Simulation summary

* rubidium trisulfide in Cmc2_1, in the Cs2S3 lattice: PBE electron effective mass m* 0.68 m0
* ordered GeS0.5Te0.5 in Pm: PBEsol lattice constant a 4.176 angstrom, unit-cell parameter b 3.964 angstrom, lattice constant c 5.820 angstrom, calculated density 5.268 g/cm³, mean NN distance 2.559 angstrom, ∠(a, c) of the conventional cell 93.78 deg
* BaSrTi2O6 in Pm: PBE lattice constant a 3.968 angstrom, unit-cell parameter b 5.669 angstrom, lattice constant c 5.702 angstrom, calculated density 5.394 g/cm³, mean NN distance 2.046 angstrom, ∠(a, c) of the conventional cell 90.25 deg
* Fe12PdPt3 in I4/mmm: MACE-MPA-0 (machine-learned potential) heat of formation -0.04 eV atom⁻¹